Simulation summary

Calculations on a surface Si atom (bonded to Si and 2 Ge, and to Cl of the adsorbate; 0.6 Å below the adsorbate-free surface's top heavy atom) beside intact adsorbed AlMe2Cl on buckled-dimer Si0.5Ge0.5(100)p(2×2) surface without adsorbates (coverage 0.82 per nm²) with r2SCAN+rVV10 (remark: one random arrangement of the alloy; at best metastable, as a reacted form is lower) yield a length of the Si–Si bond of 2.34 angstrom, a shortest Si–Ge bond of 2.41 angstrom, a distance from Si to its farthest bonded Ge neighbor of 2.51 angstrom and a surface–adsorbate Si–Cl bond length of 2.23 angstrom.